| Compound | Symmetry | Theory | Electron band mass [m0] |
|---|---|---|---|
| hafnium sulfide (HfS3) | No. 11 | r2SCAN+rVV10 | 0.66 |